DFT results

Ru(10-15) surface step *Ru(acac)2 → *Ru(CH₃C(O)CHC(CH₂)O)(acac) + *H, acac: acetylacetonate by harmonic transition-state theory on optB88-vdW//rev-vdW-DF2 (remark: the same calculation in rev-vdW-DF2 missed its lab check on barriers) -> log10 k_fwd (s⁻¹) at 200 °C 8.6, log10 k_fwd (s⁻¹) at 300 °C 9.2, log10 k_fwd (s⁻¹) at 400 °C 9.7, log10 k_b (s⁻¹ per site, unit coverages) at 300 °C 3.3
bond-breaking step N₂H₄* → NH₂NH* + hydrogen adatom on molybdenum (110) with a preadsorbed CH₂CHCH₂ density of 2.7 nm⁻², 1.12 nm² cell by harmonic transition-state theory on rev-vdW-DF2 (remark: this method missed its lab check on clean surfaces' barriers) -> log10 k_fwd (s⁻¹) at 200 °C 9.5, log10 k_fwd (s⁻¹) at 300 °C 10.1, log10 k_fwd (s⁻¹) at 400 °C 10.6, log10 k_b (s⁻¹ per site, unit coverages) at 300 °C -3.3
dissociation of adsorbed PF₂O into adsorbed PF₂ and O on Ir(111) by harmonic transition-state theory on optB88-vdW//rev-vdW-DF2 (remark: the same calculation in rev-vdW-DF2 missed its lab check on barriers) -> log10 k_fwd (s⁻¹) at 200 °C -6.7, log10 k_fwd (s⁻¹) at 300 °C -3.2, log10 k_fwd (s⁻¹) at 400 °C -0.8, log10 k_b (s⁻¹ per site, unit coverages) at 300 °C 1.2
the reaction SiF3* → SiF2* + F* on Ni-terminated δ-Ni2Si(100) (axes b < a < c) by harmonic transition-state theory on RPBE//rev-vdW-DF2 -> log10 k_fwd (s⁻¹) at 200 °C 2.6, log10 k_fwd (s⁻¹) at 300 °C 4.4, log10 k_fwd (s⁻¹) at 400 °C 5.7, log10 k_b (s⁻¹ per site, unit coverages) at 300 °C 9.3
reaction Al(CH3CH(CH2)CH3)(CH3CH(CH3)O)* → Al(CH3CH(CH2)CH3)* + CH3CH(CH3)O* on Al-terminated Al3Ti(110) by harmonic transition-state theory on optB88-vdW//rev-vdW-DF2 (remark: the same calculation in rev-vdW-DF2 missed its lab check on barriers; the saddle has no imaginary mode on a rigid slab) -> log10 k_fwd (s⁻¹) at 200 °C 4.5, log10 k_fwd (s⁻¹) at 300 °C 5.8, log10 k_fwd (s⁻¹) at 400 °C 6.8, log10 k_b (s⁻¹ per site, unit coverages) at 300 °C 9.2
the reaction Al(acac)(CH3)* → Al(CH3)* + acac* on Cu(111), acac: acetylacetonate by harmonic transition-state theory on rev-vdW-DF2 (remark: this method missed its lab check on barriers) -> log10 k_fwd (s⁻¹) at 200 °C -7.4, log10 k_fwd (s⁻¹) at 300 °C -3.7, log10 k_fwd (s⁻¹) at 400 °C -1.2, log10 k_b (s⁻¹ per site, unit coverages) at 300 °C 12.1
decomposition of adsorbed Al(C₂H₅)Cl to adsorbed AlCl and adsorbed C₂H₅ on Al/Rh-terminated RhAl(110) by harmonic transition-state theory on optB88-vdW//rev-vdW-DF2 (remark: the same calculation in rev-vdW-DF2 missed its lab check on barriers) -> log10 k_fwd (s⁻¹) at 200 °C 6.7, log10 k_fwd (s⁻¹) at 300 °C 7.6, log10 k_fwd (s⁻¹) at 400 °C 8.3, log10 k_b (s⁻¹ per site, unit coverages) at 300 °C 8.8
decomposition of adsorbed SiI₂OC(CH₃)(CHC(CH₃)(O)) to adsorbed acetylacetonate and adsorbed SiI₂ on the silicon-terminated (111) surface of CoSi₂, acac: acetylacetonate by harmonic transition-state theory on optB88-vdW//rev-vdW-DF2 (remark: the same calculation in rev-vdW-DF2 missed its lab check on barriers) -> log10 k_fwd (s⁻¹) at 200 °C 8.6, log10 k_fwd (s⁻¹) at 300 °C 9.7, log10 k_fwd (s⁻¹) at 400 °C 10.4, log10 k_b (s⁻¹ per site, unit coverages) at 300 °C 11.0
the reaction SiH2OH* → SiHOH* + H* on Si-terminated hexagonal MoSi2(10-11) by harmonic transition-state theory on RPBE//rev-vdW-DF2 (remark: the surface itself rearranges; no saddle was found on the path) -> log10 k_fwd (s⁻¹) at 200 °C 13.0, log10 k_fwd (s⁻¹) at 300 °C 13.1, log10 k_fwd (s⁻¹) at 400 °C 13.1
surface reaction CH₃CCHC(CH₂)O_ads → CH₃CCHCCH₂_ads + O_ads on CoSi(100), Co/Si termination by harmonic transition-state theory on r2SCAN+rVV10//rev-vdW-DF2 (remark: the same calculation in rev-vdW-DF2 missed its lab check on barriers; the slab's lower magnetic state isn't used) -> log10 k_fwd (s⁻¹) at 200 °C 4.1, log10 k_fwd (s⁻¹) at 300 °C 5.6, log10 k_fwd (s⁻¹) at 400 °C 6.6, log10 k_b (s⁻¹ per site, unit coverages) at 300 °C -0.6
decomposition of adsorbed Al(CH₃)F₂ to adsorbed AlF₂ and adsorbed CH₃ on Al/Ir-terminated IrAl(110) by harmonic transition-state theory on RPBE//rev-vdW-DF2 (remark: an earlier saddle may be higher; only an estimate, as no saddle converged) -> log10 k_fwd (s⁻¹) at 200 °C 9.1, log10 k_fwd (s⁻¹) at 300 °C 9.7, log10 k_fwd (s⁻¹) at 400 °C 10.1, log10 k_b (s⁻¹ per site, unit coverages) at 300 °C 8.6, log10 of the reactive uptake coefficient per gas-surface collision at T = 300 °C 0.0
dissociation of adsorbed MoCl₂ into adsorbed MoCl and Cl on Mo/N-terminated β-Mo₂N(001) by harmonic transition-state theory on RPBE//rev-vdW-DF2 -> log10 k_fwd (s⁻¹) at 200 °C 5.3, log10 k_fwd (s⁻¹) at 300 °C 6.6, log10 k_fwd (s⁻¹) at 400 °C 7.6, log10 k_b (s⁻¹ per site, unit coverages) at 300 °C 7.1
reaction WCl₆* + B* → WCl₅* + BCl* on the W(110) surface by harmonic transition-state theory on optB88-vdW//rev-vdW-DF2 (remark: the same calculation in rev-vdW-DF2 missed its lab check on barriers; only an estimate, as no saddle converged; further bonds break past the saddle) -> log10 of the site-normalized forward rate constant in s⁻¹ at unit coverages, 200 °C 6.1, log10 of the site-normalized forward rate constant in s⁻¹ at unit coverages, 300 °C 7.3, log10 of the site-normalized forward rate constant in s⁻¹ at unit coverages, 400 °C 8.1, log10 k_b (s⁻¹ per site, unit coverages) at 300 °C -20.9
transfer of an hfac ligand from adsorbed RhO(hfac) to the Rh(111) surface to leave adsorbed RhO, hfac: hexafluoroacetylacetonate by harmonic transition-state theory on RPBE//rev-vdW-DF2 -> log10 k_fwd (s⁻¹) at 200 °C 3.5, log10 k_fwd (s⁻¹) at 300 °C 5.1, log10 k_fwd (s⁻¹) at 400 °C 6.3, log10 k_b (s⁻¹ per site, unit coverages) at 300 °C 10.6
reaction Al(CH3CH(CH2)CH3)2(N(CH3)2)* → Al(CH3CH(CH2)CH3)(N(CH3)2)* + CH3CH(CH2)CH3* on Al-terminated γ-TiAl(110) by harmonic transition-state theory on r2SCAN+rVV10//rev-vdW-DF2 (remark: the same calculation in rev-vdW-DF2 missed its lab check on barriers; the slab's lower magnetic state isn't used) -> log10 k_fwd (s⁻¹) at 200 °C 12.4, log10 k_fwd (s⁻¹) at 300 °C 12.4, log10 k_fwd (s⁻¹) at 400 °C 12.5, log10 k_b (s⁻¹ per site, unit coverages) at 300 °C 8.5, log10 of the reactive uptake coefficient per gas-surface collision at T = 300 °C 0.0
the reaction Si(CH3)2(N(C(CH3)(NCH3))(CH3))* → Me-amd* + Si(CH3)2* on Ni(111), Me-amd: N,N'-dimethylacetamidinate by harmonic transition-state theory on r2SCAN+rVV10//rev-vdW-DF2 (remark: the same calculation in rev-vdW-DF2 missed its lab check on barriers) -> log10 k_fwd (s⁻¹) at 200 °C 9.5, log10 k_fwd (s⁻¹) at 300 °C 10.2, log10 k_fwd (s⁻¹) at 400 °C 10.7, log10 k_b (s⁻¹ per site, unit coverages) at 300 °C 7.7
dissociation of adsorbed CH₃O into adsorbed CH₃ and O on Co(0001) by harmonic transition-state theory on optB88-vdW//rev-vdW-DF2 (remark: the same calculation in rev-vdW-DF2 missed its lab check on barriers) -> log10 k_fwd (s⁻¹) at 200 °C -0.7, log10 k_fwd (s⁻¹) at 300 °C 1.8, log10 k_fwd (s⁻¹) at 400 °C 3.5, log10 k_b (s⁻¹ per site, unit coverages) at 300 °C -2.3
reaction Ti(CH3)(Cp)* → Ti(CH3)* + (Cp)* on Si-terminated C54-TiSi2(111) by harmonic transition-state theory on rev-vdW-DF2 (remark: this method missed its lab check on barriers) -> log10 k_fwd (s⁻¹) at 200 °C -0.7, log10 k_fwd (s⁻¹) at 300 °C 2.0, log10 k_fwd (s⁻¹) at 400 °C 3.9
decomposition of adsorbed Al(CH₃)₃Cl to adsorbed Al(CH₃)₂Cl and adsorbed CH₃ on Al/Sc-terminated Al₃Sc(111) by harmonic transition-state theory on rev-vdW-DF2 (remark: this method missed its lab check on barriers; an adsorbate has partly split) -> log10 k_fwd (s⁻¹) at 200 °C 6.7, log10 k_fwd (s⁻¹) at 300 °C 7.6, log10 k_fwd (s⁻¹) at 400 °C 8.2
the reaction CH2C* → CH2* + C* on Ni/Si-terminated NiSi(111) by harmonic transition-state theory on RPBE//rev-vdW-DF2 (remark: the saddle has no imaginary mode on a rigid slab) -> log10 k_fwd (s⁻¹) at 200 °C -10.2, log10 k_fwd (s⁻¹) at 300 °C -6.1, log10 k_fwd (s⁻¹) at 400 °C -3.2
TaF₃(ads) → TaF₂(ads) + F(ads) on Al-terminated Al₃Ta(110) by harmonic transition-state theory on r2SCAN+rVV10//rev-vdW-DF2 (remark: the same calculation in rev-vdW-DF2 missed its lab check on barriers) -> log10 k_fwd (s⁻¹) at 200 °C 8.3, log10 k_fwd (s⁻¹) at 300 °C 9.1, log10 k_fwd (s⁻¹) at 400 °C 9.7, log10 k_b (s⁻¹ per site, unit coverages) at 300 °C 11.2, log10 of the reactive uptake coefficient per gas-surface collision at T = 300 °C 0.0
reaction Al(C2H5)3* → Al(C2H5)2* + C2H5* on Al-terminated RuAl(100) precovered with 4.7 C2H5 per nm², 1.07 nm² cell by harmonic transition-state theory on RPBE//rev-vdW-DF2 (remark: the barrier may be too high, as the path starts above the reactants' lowest state; the layer rearranges into a higher form than its reference, and a lower one may exist; may be too fast, as any rise to the separated fragments isn't counted; the reactant is unbound in this method, so this means little) -> log10 k_fwd (s⁻¹) at 200 °C -22.1, log10 k_fwd (s⁻¹) at 300 °C -16.6, log10 k_fwd (s⁻¹) at 400 °C -12.8
the reaction Al(dmap)Cl* → Al(dmap)* + Cl* on Al/Ni-terminated NiAl(110), dmap: 1-dimethylamino-2-propoxide by harmonic transition-state theory on rev-vdW-DF2 (remark: this method missed its lab check on barriers) -> log10 k_fwd (s⁻¹) at 200 °C 4.4, log10 k_fwd (s⁻¹) at 300 °C 6.2, log10 k_fwd (s⁻¹) at 400 °C 7.4
reaction AlCpI* → AlI* + (Cp)* on Al/Co-terminated CoAl(110) by harmonic transition-state theory on rev-vdW-DF2 (remark: this method missed its lab check on barriers; the program warned about an electronic state) -> log10 k_fwd (s⁻¹) at 200 °C 7.3, log10 k_fwd (s⁻¹) at 300 °C 8.4, log10 k_fwd (s⁻¹) at 400 °C 9.2, log10 k_b (s⁻¹ per site, unit coverages) at 300 °C 9.7
SiBr₃(ads) → SiBr₂(ads) + Br(ads) on Si-terminated Mo₃Si(110) by harmonic transition-state theory on RPBE//rev-vdW-DF2 -> log10 k_fwd (s⁻¹) at 200 °C 10.4, log10 k_fwd (s⁻¹) at 300 °C 10.8, log10 k_fwd (s⁻¹) at 400 °C 11.1, log10 k_b (s⁻¹ per site, unit coverages) at 300 °C 10.5
TaN(10-11) surface reaction CH₃Cl* → CH₃* + Cl* (ε phase, N-terminated slab) by harmonic transition-state theory on optB88-vdW//rev-vdW-DF2 (remark: the same calculation in rev-vdW-DF2 missed its lab check on barriers) -> log10 k_fwd (s⁻¹) at 200 °C 12.5, log10 k_fwd (s⁻¹) at 300 °C 12.7, log10 k_fwd (s⁻¹) at 400 °C 12.9, log10 k_b (s⁻¹ per site, unit coverages) at 300 °C -10.4, log10 of the reactive uptake coefficient per gas-surface collision at T = 300 °C 0.0